Computed values

## HfTi2Ni2Pd2As4 [Pm, monoclinic]
r²SCAN results
states at Fermi level with spin-orbit coupling: 0.18 per eV per atom

## CaIrZnGa [Amm2, orthorhombic]
r²SCAN results
states at Fermi level with spin-orbit coupling: 0.39 per eV per atom

## RhPd3Pt8 [P1, triclinic]
r²SCAN results
states at Fermi level with spin-orbit coupling: 1.48 per eV per atom

## Hf2MoAl [Fm-3m, cubic]
r²SCAN results
states at Fermi level with spin-orbit coupling: 0.55 per eV per atom

## HfPt6Sn [P4/mmm, tetragonal]
r²SCAN results
states at Fermi level with spin-orbit coupling: 0.22 per eV per atom

## Ta3Pd7Au2 [I4/mmm, tetragonal]
r²SCAN results
states at Fermi level with spin-orbit coupling: 0.42 per eV per atom

## SrMgAu10 [Pmmm, orthorhombic]
r²SCAN results
states at Fermi level with spin-orbit coupling: 0.27 per eV per atom

## Mn2Au3Zn [Cmmm, orthorhombic]
r²SCAN results
states at Fermi level with spin-orbit coupling: 0.34 per eV per atom